{"compound": "methylated amorphous SiO2 (a model of SiOCH), with 2.8 Si-CH3 and 1.4 OH per nm²", "system": "bis(1-dimethylamino-2-propoxo)nickel adsorbed, 1.45 nm² cell", "method": "HSE06-D3(BJ)//r2SCAN+rVV10", "remark": "not checked against measurements; one patch of a glass that a learned potential made; the slab may have a lower form", "molecular adsorption energy (negative if bound) [eV]": -1.45}
{"compound": "non-crystalline HfO2 with 6.7 surface OH groups per square nanometer", "system": "reaction C6H6O3P* + H* → C6H6 + HO3P* at a full inhibitor layer of phenylphosphonic acid (bound by PhPO3H2 + OH* → PC6H5O3* + H* + H2O; 3.3 per nm²), 1.19 nm² periodic slab model", "method": "r2SCAN+rVV10", "remark": "one patch of a glass that a learned potential made", "H-C distance at the transition state (a bond that the reaction forms) [Å]": 1.10, "P-C distance at the transition state (a bond that the reaction breaks) [Å]": 2.34, "O-H distance at the transition state (a bond that the reaction breaks) [Å]": 2.01, "lower bound on the transition state's imaginary frequency [cm-1]": 87, "zero-point correction to the activation barrier [eV]": -0.03}